amorphous Si₃N₄ with 4.3×10¹⁴ cm⁻² NH₂ and 4.3×10¹⁴ cm⁻² NH, (cyclopentadienyl)tris(dimethylamido)hafnium adsorbed on a full inhibitor layer of butyltrihydroxysilane (bound by Si(nBu)(OH)3 + NH2* → SiC4H11O3* + NH3; 3.4 per nm²), less one molecule per cell,, supercell area of 1.16 nm²; r2SCAN+rVV10 (remark: one patch of a glass that a learned potential made; the reference layer relaxed to a lower form; the slab has a lower form); d_min(H_molecule–O_inhibitor): 2.27 Å; height of the precursor Hf atom above the topmost heavy atom of the undisturbed layer: -0.1 Å; net Bader charge of the adsorbed molecule: 0.02 e